Calculated properties

compound  space group  system  method  remark  E_f [eV]
rhombohedral Bi2AgIrLu2  R3m  neutral Lu antisite on the Ir site, 24-site supercell, all Δμ = 0 relative to the elemental phases  rev-vdW-DF2  doubtful: it includes the strain energy of another functional's geometry  3.5
cubic InAl3P4  P-43m  neutral P vacancy, 32-site supercell, all Δμ = 0 relative to the elemental phases  PBEsol  -  3.6
monoclinic SnGeO4  P2_1/c  neutral Ge antisite on the Sn site, 24-site supercell, all Δμ = 0 relative to the elemental phases  PBE  -  0.9
6H-zinc sulfide  P6_3mc  neutral Zn vacancy (site 3 of 3), 36-atom host supercell, Zn-rich regime  PBEsol  -  4.1
rhombohedral Pt2SnSe6  R-3  neutral Pt antisite on the Se site, 36-site supercell, all Δμ = 0 relative to the elemental phases  optB88-vdW  doubtful: it includes the strain energy of another functional's geometry  0.8
hexagonal Nb2TaN3  P-62m  neutral N vacancy, 36-site supercell, all Δμ = 0 relative to the elemental phases  PBEsol  -  4.9
BiSbS3  -  neutral Sb antisite on the S site (next to 1 Bi and 2 Sb) in a sheet, 20-site supercell, all Δμ = 0 relative to the elemental phases  PET-OMat-S (machine-learned potential)  -  1.1
trigonal SnZrS3Se  P3m1  neutral S vacancy (site 1 of 3), 24-site supercell, all Δμ = 0 relative to the elemental phases  LDA  doubtful: it includes the strain energy of another functional's geometry  1.9